Calculations on calcium lanthanum zirconium oxide (CaLa2ZrO6) in R-3 with HSE06 hybrid DFT yield an E_form of -3.51 eV atom⁻¹.
With DFT (PBEsol), we obtain for tantalum chromium carbide (Ta4Cr2C3) in P3m1 (remark: without LO-TO splitting) an ω_max(Γ) of 698 cm-1.
With HSE12s, we obtain for Cd2Mg4S3Se3 in P3m1 an average volume per atom of 25.2 Å^3/atom.
With revTPSS, we obtain for the Co-Ni-Al compound CoNi5Al in I4mm a total magnetic moment per atom of 0.57 μB/atom.